compound & symmetry & system & method & density of states within about 0.2 eV of the Fermi level [states/eV per atom] \\
\hline
Pd$_{2}$CuAl$_{3}$ & P$\bar{3}$m1, no. 164 & (11$\bar{2}$0) surface, 8.5 Å thick layer & DFT-r2SCAN & 0.352 \\